vdW-DF-cx predicts that GeBiGaS4 in I-4m2 (at 1 GPa) has a theoretical band gap of 0.0 eV. LDA gives a nanosheet of GeSe (+0.5% equibiaxial in-plane strain) a valence band maximum below the vacuum level of 4.5 eV.